DFT results

DFT (PBEsol) run on AlAuLa₄ (P4/mmm) finished: volume = 27.6 A^3/atom
DFT (PBEsol) run on PbNd₃N (Pm3̄m) finished: volume = 23.5 A^3/atom